Simulation summary

When a slab model of the tetragonal Hf0.5Zr0.5O2 (112) surface (P42/nmc, free-standing, 8 cation layers) (indexed on a 3.6 × 3.6 × 5.2 Å cell, Hf and Zr in alternate planes, with 1 NH3 taken up on each face per 37 Å² cell) is calculated with r²SCAN+rVV10 (remark: not checked against measurements; it may have no barrier to the lower form; sensitive to the arrangement of H; only metastable), the mean cation Bader charge in cation layer 7 (counted from the face with the higher vacuum level) is 2.66 e and the mean cation Bader charge in cation layer 8 (counted from the face with the higher vacuum level) is 2.63 e.